Simulation summary

HSE06@PBE predicts that ordered Ge0.2Si0.8C (P3m1, trigonal) has a theoretical direct band gap of 3.890 eV.